Calculated properties

| compound | symmetry | case | experiment | theory | result |
|---|---|---|---|---|---|
| TiV2O7 | Pa-3 | - | - | a fit to the RPA's screening (on r²SCAN's bands) | inverse range of the screening 1.18 Å⁻¹ |
| CsCuO | Cmcm | - | - | r²SCAN+U | bulk modulus 24 GPa |
| Ti3Ag7C2 | P-3m1 | - | - | r2SCAN | phonon-limited resistivity at 300 K along the best direction 6.81 μΩ cm; ratio of the highest to the lowest resistivity by direction 4.21; phonon-limited resistivity at 77 K by Ziman's formula in r2SCAN 1.39 μΩ cm; rise of the phonon-limited resistivity with temperature at 300 K in r2SCAN 0.395 % per K; Drude lifetime of the electrons at 300 K in r2SCAN 26.2 fs; plasma energy in r2SCAN 4.52 eV |
| LiYVWO6 | P4_2/n | - | - | r²SCAN+U | computed least direct gap 1.32 eV; computed band gap with spin-orbit coupling 1.15 eV |
| (210) Ca3ZnO surface | Pm-3m | - | - | r2SCAN | work function 2.9 eV |
| ZnPt2Te2 | R-3m | - | - | r²SCAN+D4 | formation energy -0.3 eV/atom |
| Sr2Cu3Zn8Al6 | R-3m | - | - | r2SCAN | phonon-limited resistivity at 300 K along the best direction in r2SCAN 18.83 μΩ cm; ratio of the highest to the lowest resistivity by direction in r2SCAN 1.02; phonon-limited resistivity at 77 K by Ziman's formula in r2SCAN 2.76 μΩ cm; rise of the phonon-limited resistivity with temperature at 300 K in r2SCAN 0.371 % per K; Drude lifetime of the electrons at 300 K in r2SCAN 15.5 fs; plasma energy in r2SCAN 4.08 eV |
| Mg2Ga2(CN2)5 | P-1 | - | - | r²SCANh | volume 11 Å³/atom |
| (010) NaAlF4 surface | Cmcm | - | - | r²SCAN+rVV10 | ionization energy 8.2 eV |
| NH4Ga4F12 | P3m1 | - | - | r2SCAN | formation energy -2.2 eV/atom |
| CuGaGeSiAs2P2 | P1 | - | - | HSE06 | computed least direct gap 1.54 eV; computed band gap with spin-orbit coupling 1.32 eV; density 4.57 g/cm³; energy above competing phases 18 meV/atom |
| PbS | Pnma | - | PbS (Fm-3m): formation enthalpy = -100.4 kJ/mol (298 K) | HSE06+D3 | formation energy -0.6 eV/atom |
| MoCu3Ga3 | R3 | - | - | r2SCAN | net magnetic moment 0.0 μB/atom |
| SrFe2O4 | P21 | - | - | r2SCAN | formation energy -2.2 eV/atom |
| PbP | Fm-3m | - | - | r2SCAN | density 8.24 g/cm³; energy above competing phases 172 meV/atom; cohesive energy 2.98 eV/atom; states at Fermi level 0.35 per eV per atom |
| CaPtO3 | R-3 | - | - | r2SCAN | net magnetic moment 0.0 μB/atom |
| K2AuP | Cmcm | temperature: 600, bands: hse06, carriers: electrons, doping: 19 | - | strained cells' stresses (r²SCAN) | longitudinal modulus, as AMSET was given it 40 GPa |
| ZnGa4N5 | I-4 | - | - | r2SCAN | shear modulus 80 GPa; Young's modulus 210 GPa |
| La5BiTe4 | I4/mmm | - | - | r²SCAN+rVV10 | density 6.83 g/cm³; energy above competing phases 3 meV/atom; cohesive energy 5.09 eV/atom; states at Fermi level 0.62 per eV per atom |
| YSiHBrF3 | P2/m | - | - | r²SCAN with independent particles and HSE06's gap, where absorption reaches 1 per μm | photon energy at which absorption reaches 1 per μm 3.32 eV |
| cubic Li3Bi | - | - | - | r²SCAN+rVV10 | bulk modulus 31 GPa |
| CdAl2Te4 | Pmm2 | - | - | HSE06 | computed band gap 1.4 eV |
| BaCa2MgCd5AsP5 | Cm | - | - | HSE06 | computed band gap 1.6 eV |
| YScN2 | R-3m | - | - | r2SCAN | formation energy -2.0 eV/atom |
| AlVO4 | C2/m | - | - | HSE06, on the structure from r²SCAN+U | electronic permittivity in HSE06 4.35 |
| PrPa2Ni3 | Cmcm | - | - | r²SCAN, harmonic | lowest optical phonon at Γ (negative if imaginary) by r2SCAN 47 cm⁻¹; highest phonon at Γ without the LO shift by r2SCAN 202 cm⁻¹; lowest phonon among the waves that double the cell (negative if imaginary) by r2SCAN -51 cm⁻¹; most imaginary phonon (negative, or 0 if there is none) by r2SCAN -51 cm⁻¹; top of the phonon spectrum by r2SCAN 203 cm⁻¹ |
| (111) MgAuZn surface | P4/nmm | - | - | r2SCAN | surface energy 0.8 J/m2 |
| (321) Mo4RuSi3 surface | I4/mcm | - | - | r2SCAN | surface energy 2.4 J/m2 |
| KBiO2 | C2/c | - | - | r2SCAN | computed least direct gap 2.15 eV |
| NiCuAl4 | P4/mmm | (210) surface, no spin | - | r2SCAN | work function 4.3 eV |
| PbAs2Te4 | P21/m | - | - | HSE06 | computed band gap 0.8 eV |
| LaTiSbO6 | P312 | temperature: 300 | - | r²SCAN+U | lattice thermal conductivity in its best direction at 300 K by the Boltzmann equation in r2SCAN+U 5.49 W/(m K); mean lattice thermal conductivity with one isotope of each element at 300 K by the Boltzmann equation in r2SCAN+U 5.16 W/(m K); share of the heat-carrying phonons' scattering that is by four-phonon collisions at 300 K by the Boltzmann equation in r2SCAN+U 4.3 %; free path beyond which half of the heat is carried at 300 K by the Boltzmann equation in r2SCAN+U 16.8 nm; lattice thermal conductivity along a at 300 K by the Boltzmann equation in r2SCAN+U 5.49 W/(m K); lattice thermal conductivity along b at 300 K by the Boltzmann equation in r2SCAN+U 5.49 W/(m K) |